First-principles data

formula	symmetry	method	median phonon energy weighted by contribution to the resistivity at 77 K [meV]
Hf5Ge3	P6_3/mcm, no. 193	PBEsol with spin–orbit coupling	12
Zr3NiRhPdAl3	P-6, no. 174	r²SCAN	10
CaCu5-type SrCu5	P6/mmm, no. 191	r²SCAN	13
SrRhGe3	I4mm, no. 107	r²SCAN	13
HfPdAs	P-62m, no. 189	r²SCAN	8.6
Ti4GaC3 MAX phase	-	r²SCAN	12
Mg2Ni3Ga	R-3m	r²SCAN	18
ThCu2	P6/mmm, no. 191	PBEsol with spin–orbit coupling	10
NaPt3B	P6/mmm, no. 191	PBEsol with spin–orbit coupling	10
La3Ir2B2N3	I4/mmm, no. 139	PBEsol with spin–orbit coupling	15
TaNb2Sn	P4_2/mmc, no. 131	r²SCAN	10
NaBa2O	Cmme	r²SCAN	8.5
Zr5Te4	I4/m	r²SCAN	12
Y4PdGa12	Im-3m	r²SCAN	14
NiIn2	Fm-3m, no. 225	r²SCAN	13
Sr2Cu6P5	I4/mmm, no. 139	r²SCAN	8.1
ScAg2	I4/mmm, no. 139	r²SCAN	12
BaPdGe3	I4mm, no. 107	r²SCAN	12
SrPt5	P6/mmm, no. 191	PBEsol with spin–orbit coupling	9.4
YNiSi	Pnma, no. 62	r²SCAN	15
Mo2GaC MAX phase	-	r²SCAN	17
Zr2Ga3	Fdd2	r²SCAN	15
Al8Si	I4/mmm	r²SCAN	19
Sc2PtAuGe2	P3m1, no. 156	r²SCAN	9.2
Pd3Te2	Cmcm, no. 63	r²SCAN	8.3
Cu7Si	Fm-3m, no. 225	r²SCAN	17
Sc3Sb2Te	P6_3/mmc, no. 194	r²SCAN	14
η-MgZn2	-	r²SCAN	13
GaAl2C	P6_3/mmc, no. 194	r²SCAN	8.2
Sr2Mg3Pd2	C2/m, no. 12	r²SCAN	9.3
Y3Mg3RhCuZn	P-6, no. 174	r²SCAN	12
Mg2Tl	P-62m, no. 189	r²SCAN	5.9